Simulation summary

Task: estimate the r2SCAN result for the B_Si–H_i pair in quartz (silica) in P3221, trigonal (charge 0, C1 symmetry, atom: the defect's H, with 1 O as neighbours).
Answer: d(H···O) to the closest acceptor that O–H points towards 2.25 Å, O···O distance to the nearest acceptor that the O–H bond points toward 3.18 Å and ∠O–H···O (nearest acceptor faced by O–H) 162 deg